Computed values

Crystal  Space group  System  Functional  Result
Se$_{2}$Te$_{2}$Ti$_{5}$  C2/m, monoclinic  -  PBEsol  lattice constant a 13.78 Å; lattice constant b 3.539 Å; lattice constant c 9.548 Å; density 6.366 g/cm³; mean distance to the nearest neighbour 2.616 Å; β of the conventional cell 133.0 °
rock salt cadmium sulfide  Fm$\bar{3}$m, cubic  Hg-on-Cd substitution (Hg$_{Cd}$), on 1 of 16 sublattice sites  PBEsol  lattice constant a 5.397 Å; mean distance from the doped site to its 6 nearest neighbours 2.724 Å; change in volume per atom 0.317 %
Hg$_{4}$MgS$_{5}$  R3m, rhombohedral  -  PBE  lattice constant a 4.206 Å; lattice constant c 51.28 Å; density 6.259 g/cm³; mean distance to the nearest neighbour 2.557 Å; shortest distance between two atoms 2.469 Å
PdPtTe$_{2}$  Pm, monoclinic  -  PBE  lattice constant a 7.269 Å; lattice constant b 7.474 Å; lattice constant c 7.285 Å; β of the conventional cell 90.04 °
MoTi  Cmmm, orthorhombic  -  PBE  lattice constant a 3.177 Å; lattice constant b 4.669 Å; lattice constant c 4.308 Å; density 7.476 g/cm³; mean distance to the nearest neighbour 2.676 Å; shortest distance between two atoms 2.676 Å
IrSi$_{2}$Ti  Pmc2$_{1}$, orthorhombic  -  PBEsol  lattice constant a 3.825 Å; lattice constant b 4.647 Å; lattice constant c 6.286 Å; density 8.805 g/cm³; mean distance to the nearest neighbour 2.395 Å; shortest distance between two atoms 2.390 Å
MgZn2O3  R3  -  PBEsol  lattice constant a 5.631 Å; lattice constant c 15.52 Å; density 4.747 g/cm³; mean distance to the nearest neighbour 1.970 Å; mean distance from Mg to its 4 nearest neighbours 1.971 Å
Ge$_{4}$NbTi  Amm2, orthorhombic  -  PBE  lattice constant a 3.748 Å; lattice constant b 3.708 Å; lattice constant c 14.40 Å; density 7.157 g/cm³; mean distance to the nearest neighbour 2.651 Å; shortest distance between two atoms 2.608 Å